- 4H-SiC, interstitial Ag atom, spin magnetic moments of 0 and 1 μB in charge states +1 and 0, respectively: DD-r²SCAN (remark: one charge is never the lowest (negative U)) (1+/0) charge transition level above the VBM 2.52 eV, (1+/0) charge transition level below the CBM 0.99 eV